{"formula": "Nb2TaTiSi2", "sg": "Immm", "xc": "PET-OMat-S (machine-learned potential)", "remark": "doubtful: the cell and its end members may not have kept one structure", "E_mix (ref. NbTiSi and NbTaSi, both I4/mmm) [meV/atom]": -16.41}